Computed values

compound & symmetry & system & functional & remark & surface energy per unit area [J/m^2] \\
\hline
TaNbMoP3(010) surface & Cm & t_film = 6.5 Å & PET-OMat-S (machine-learned potential) & - & 2.2 \\
Ba2CaUO6(010) surface & P2_1/c & t_film = 12.2 Å & PBEsol & - & 1.1 \\
InSn2Te3(11-20) surface & P-3m1 & t_film = 4.4 Å & PBEsol & - & 0.3 \\
Sr4IrPd(001) surface & C2/c & t_film = 6.4 Å & r²SCAN & - & 0.4 \\
Ga2AlN2As(100) surface & Imm2 & t_film = 6.8 Å & MACE-MPA-0 (machine-learned potential) & - & 0.8 \\
Y2Rh2Zn(010) surface & C2/c & t_film = 5.3 Å & r²SCAN & - & 1.4 \\
SrPt2In3 & Cmcm & (110) surface, 13.5 Å film & PBEsol & - & 0.9 \\
Ba2PtCuZn6(11-20) surface & R-3m & t_film = 9.9 Å & r²SCAN & - & 0.9 \\
BaPt3(10-10) surface & R-3m & t_film = 7.9 Å & HSE06 & doubtful: it includes the strain energy of another functional's geometry & 1.4 \\
CdZn2STe2 & P3m1 & (11-20) surface, 6.4 Å film & PBEsol+D3(BJ) & doubtful: it includes the strain energy of another functional's geometry & 0.6 \\
MgMn2F6(0001) surface & R-3 & t_film = 10.1 Å & PBEsol+U+SOC & doubtful: it includes the strain energy of another functional's geometry & 0.1 \\
Fe5Ga & Cmmm & (100) surface, 5.9 Å film & PBEsol & - & 2.6 \\